First-principles data

Ni8CuAu3 (P-6m2) was studied in PET-OMat-S (machine-learned potential), where its formation energy equals 0.21 eV/atom.
Within MS1, Sc₃Co₄Zn (R-3m, rhombohedral) (remark: doubtful: it includes the strain energy of another functional's geometry) is found to have a formation energy of -0.27 eV/atom.
Within PET-OMat-S+D3(BJ) (machine-learned potential), Sc4S2TeSeCl4 (Cm) is found to have a formation energy of -1.98 eV/atom.
Within SevenNet-l3i5 (machine-learned potential), CoNiPd₂ (P-6m2, hexagonal) is found to have a formation energy of 0.09 eV/atom.
AgSb₂Te₄ (R-3m, rhombohedral) was studied in r²SCAN+D3(BJ), where its formation energy equals -0.11 eV/atom.
Cu₂HgSiS₂Te₂ (Fmm2, orthorhombic) was studied in hybrid DFT (HSE06) (remark: doubtful: it includes the strain energy of another functional's geometry), where its formation energy equals -0.33 eV/atom.
Within OFR2, Ge₅S₂SeTe₂ (C2/m, monoclinic) (remark: doubtful: it includes the strain energy of another functional's geometry) is found to have a formation energy of -0.10 eV/atom.
Ca2CoAu3 (C2/m) was studied in DFT (LDA) (remark: doubtful: it includes the strain energy of another functional's geometry), where its formation energy equals -0.47 eV/atom.